First-principles data

Compound, Space group, System, Method, Enthalpy relative to the Fm-3m structure [meV/atom]
ScPb₂TaO₆, No. 87, at 6 GPa, DFT (PBEsol), -22.46